{"compound": "B4 zinc oxide", "system": "Rh_Zn center, charge 0, spin 3/2, about C3v symmetry, nucleus: Zn with 4 O at 1.96 to 1.98 Å, 3.24 Å from the atom with the most spin, mean of 3 alike", "method": "DD-PBE0 on HSE06 geometries", "quadrupole coupling eQVzz/h of ⁶⁷Zn [MHz]": 3.16, "net spin on the atom (in its Voronoi cell) [electrons]": 0.003}